Simulation summary

Q: What does r2SCAN ΔSCF on r2SCAN+rVV10 geometries give for a Si atom (in C6H18BiClSbSi2; bonded to 3 C and Sb; one of 2 alike) of the adsorbed product of the step O-BiCl2* + Sb(SiMe3)3 → O-BiCl(Sb(SiMe3)2)* + SiMe3Cl (earlier: BiCl3 binds at O-H and loses Cl as HCl) on SiO₂(101) (α-cristobalite, single SiOH: 4.9 nm⁻²) (0.61 nm⁻² coverage) (remark: not checked against measurements; the product may have lower forms; less sure, as electrons probably drifted into a level that the hole pulls down)?
A: The core-level Si 2p3/2 binding-energy shift (relative to Si bonded to 3 C and Sb in gaseous Sb(SiMe3)3) is 0.03 eV and the final-state (screening) part of the Si 2p3/2 shift (relative to Si bonded to 3 C and Sb in gaseous Sb(SiMe3)3) is -0.54 eV.

Q: What does DFT-PBEsol give for tetragonal (P42/nmc) Hf₀.₅Zr₀.₅O₂:Al,Cl with Al at a cation-site fraction of 6.25% and Cl at an anion-site fraction of 3.12% (fully relaxed, single Hf₁₅Zr₁₅Al₂O₆₂Cl₂ SQS) (remark: not checked against measurements; the tetragonal cell is distorted, and is tetragonal only on average; the cell is held, and may deform if free)?
A: The mean optical permittivity is 5.25.

Q: What does r2SCAN+rVV10 give for the reaction Al-O + H2S → Al-SH + H-O of one molecule with one Al-O bond in LaAlO₃ in the amorphous state (at a representative 1.72 Å Al–O bond, with the attacked Al coordinated by 4 O, and the leaving O by 1 Al and 2 La at 127° and 127° to that bond) (remark: this method missed its lab check on reaction energies; a learned potential made the glass; other bonds change too; the search is unsure in glasses with a metal; the molecule falls apart with no barrier; the attacked bond doesn't fully break; includes a lasting rearrangement of the glass)?
A: The free energy of reaction (each gas at 1 bar, 25 °C) is 1.97 eV, the free energy of reaction (each gas at 1 bar, 400 °C) is 2.66 eV and the free energy of reaction (each gas at 1 bar, 900 °C) is 3.53 eV.

Task: estimate the DFT-r2SCAN result for a Ga atom (bonded to 4 O; 3.75 Å from the defect) at an O vacancy (charge +2; the missing O was bonded to 2 In and 1 Ga; nearest metals Ga at 2.0 Å, In at 2.1 Å, In at 2.5 Å, In at 3.0 Å and In at 3.2 Å) in non-crystalline In-Ga oxide of metal composition In:Ga = 1:2 (remark: not checked against measurements; a learned potential made the glass; without the cell's charged background, about 0.2 eV higher per unit of positive charge; with the core hole its sign may differ).
Answer: initial-state Ga 1s binding-energy shift (relative to its element's mean in the defect-free film) 0.32 eV and initial-state Ga 1s binding-energy shift (relative to the same atom without the defect) 0.13 eV

Task: estimate the DFT-r2SCAN result for cubic diamond (Fd-3m) with 0.781% substitution of C by As (dopant density 1.4×10²¹ cm⁻³) (periodic charge-neutral doping, pristine r2SCAN lattice constants, SOC not included) (remark: not checked against measurements).
Answer: dopant scattering potential for electrons (rms matrix element times cell volume, between states 0.88 Å⁻¹ apart and 0.00 eV from the band edge) 52 eV Å³

Task: estimate the DFT-r2SCAN result for in-plane Si diffusion at the Ir(111)/TiN(111) coincidence interface (N-terminated TiN) (domain-matched at 16:13 surface unit cells, 13.9° twist, TiN carrying strains of 0.8% and 0.8%) (remark: this method missed its lab check; an idealized interface).
Answer: activation energy including any defect formation (along [-101]) 1.78 eV, activation energy including any defect formation (along [1-21]) 1.78 eV, activation energy in the easiest direction minus the bulk's -1.44 eV and activation energy in the easiest direction minus the bulk's, plus the segregation energy -2.85 eV

Task: estimate the RPBE on rescaled rev-vdW-DF2 geometries result for Mn substituted for one Ti atom 4.2 Å below the TiN(100) surface (remark: the same calculation in rev-vdW-DF2 missed its lab check on pure metals).
Answer: substitution energy (Mn taken from a free Mn atom, Ti returned to solid Ti) -0.14 eV

Task: estimate the optB88-vdW//rev-vdW-DF2 result for the reaction CCHCHCHCHC* → CCHCHCHCC* + H* on Ir(100) (remark: the same calculation in rev-vdW-DF2 missed its lab check).
Answer: activation barrier from the adsorbed reactant 0.52 eV

Task: estimate the DFT-r2SCAN result for K replacing Si in 4H-CSi (4H structure, k site of the Si sublattice, defect charge +1, 2 unpaired spins).
Answer: displacement of K from the lattice site 0.01 Å

Q: What does r2SCAN+rVV10 give for vacancy-compensated Gd-doped Pca2₁ HfO₂, Gd on 6.25% of cation sites and vacancies on 1.56% of O sites ((111) layer under equibiaxial strain of -2%, one Hf₃₀Gd₂O₆₃ special quasi-random cell, domain-wall-free switching through Pbcm with oxygen displaced across the cation layers) (remark: not checked against measurements)?
A: The switching barrier is 145.9 meV per formula unit, the energy of the reversed state relative to the start, with the dopants left in place is 9.0 meV per formula unit, the spontaneous polarization (half the charge switched along c) is 65.5 μC/cm² and the spontaneous polarization (normal to the film) is 39.0 μC/cm².

Task: estimate the DFT-HSE06 result for an O vacancy (charge +1; the missing O was bonded to 1 Ga and 3 Zn; nearest metals Zn at 2.1 Å, Zn at 2.2 Å, Zn at 2.5 Å, Ga at 2.5 Å and Ga at 3.1 Å) in amorphous phase of In-Ga-Zn-O with 1:3:6 cation stoichiometry (remark: not checked against measurements; a learned potential made the glass).
Answer: energy relative to the mean of the two neighbouring charge states (positive if this form is never stable) 1.43 eV

Q: What does r2SCAN + T-matrix give for Mg replacing B in c-BP (charge state -1) (remark: not checked against measurements)?
A: The lowest resonant phonon-scattering frequency (sharp or broad, from the scattering phase shifts) is 4.5 THz.